Calculated properties

compound	system	method	remark	result
6-atom Mo cluster on the clean buckled-dimer Si(100)-p(2×2) surface	minimum-energy configuration found, non-reacted with the surface	HSE06+D3(BJ)//r2SCAN+rVV10	the same calculation in r2SCAN+rVV10 missed its lab check; may include a change of the surface itself; an atom lies within the surface; rests on an intact structure that is metastable against reacting with the surface; the heaped form may be barely stable, or a saddle	binding energy per atom against free atoms (positive if bound) 4.63 eV; energy to split into adsorbed clusters of 4 and 2 atoms 0.33 eV
Mn_n cluster (n = 4) adsorbed on a 1T-phase PtSe2 monolayer	minimum-energy configuration found, non-reacted with the surface	HSE06+D3(BJ)//r2SCAN+rVV10	the same calculation in r2SCAN+rVV10 missed its lab check; rests on an intact structure that is metastable against reacting with the surface; its magnetic state differs between methods	binding energy per atom against free atoms (positive if bound) 1.76 eV; energy to split into adsorbed clusters of 2 and 2 atoms 0.25 eV
a 6-atom Nb cluster on α-cristobalite SiO2(101) with 2.4 OSiMe3 and 2.4 OH per nm²	lowest form found, unreacted with the surface	DFT-PBEsol	the same calculation in r2SCAN+rVV10 missed its lab check; may include a change of the surface itself; an atom lies within the surface; rests on an intact structure that is metastable against reacting with the surface; the program warned about an electronic state; a cluster reacted with the surface in this method; the flat form isn't level	binding energy per atom against free atoms (positive if bound) 5.01 eV
a 6-atom Sn cluster on β-Si3N4(10-10) with 4.5 NH2 and 4.5 NH per nm²	lowest form found, unreacted with the surface	r2SCAN+rVV10	this method missed its lab check	binding energy per atom against free atoms (positive if bound) 2.87 eV; energy to split into adsorbed clusters of 4 and 2 atoms 2.50 eV; energy to split into adsorbed clusters of 3 and 3 atoms 3.69 eV
a 5-atom Sn cluster on bare TaC(100)	lowest form found, unreacted with the surface	DFT-PBEsol	the same calculation in r2SCAN+rVV10 missed its lab check; a larger cell may hold a lower, longer shape; the program warned about an electronic state	binding energy per atom against free atoms (positive if bound) 3.86 eV